DFT results

Compound	System	Functional	Remark	Mean bond distance between the arsenic atom and its first neighbours [Å]	Displacement of the As atom from its ideal lattice site [Å]	Average nearest-neighbor distance of the replaced atom in the undoped crystal [Å]	Average linear lattice expansion if the cell were free to relax [%]	c-axis strain εc for an unconstrained cell [%]	Lattice strain perpendicular to the c axis upon cell relaxation [%]
As-substituted γ-InSe (R3m, 6.25% As on the Se site, 1.1×10²¹ cm⁻³)	bulk layered crystal, periodic array of neutral dopants, site beside 3 In (in its layer's lower half, along z), at the undoped r2SCAN+rVV10 lattice, site symmetry 3m	r²SCAN+rVV10	not checked against measurements; another form is close in energy, and other methods may prefer it	2.581	0.09	2.645	-0.209	-2.079	0.726